Calculated properties

## BeNaP (space group #187)
DFT (PBEsol) results
volume: 17.2 A^3/atom

## Sr2GeI6 (space group #166)
r²SCAN+rVV10 results
theoretical E_gap: 1.90 eV